| Compound | Symmetry | Case | Method | Largest local d moment surviving at long times in the paramagnet [μB] | max. d-shell μ_inst [μB] |
|---|---|---|---|---|---|
| IrPt2 | P-3m1 | Fe substituting for Ir, 1 in 9 | PBEsol+DMFT | 2.748 | 2.947 |
| Fe4RhPt | F-43m | neutral Fe-on-Rh antisite, 24-atom cell | PBEsol+DMFT | 2.664 | 2.865 |